Simulation summary

formula, case, theory, remark, longest Ti-N bond length within the adsorbate [Å], longest C-N bond length within the adsorbate [Å], longest Ti-Cl bond length within the adsorbate [Å]
Ti(N(CH3)2)2Cl2 adsorbed on Si-terminated C54-TiSi2(111) precovered with 17.6 Si per nm², 1.36 nm² cell, rev-vdW-DF2, the surface itself rearranges; the layer rearranges into a lower form than its reference; the layer has a lower arrangement that the search missed; the search may have missed a lower arrangement of the layer, 1.89, 1.46, 2.27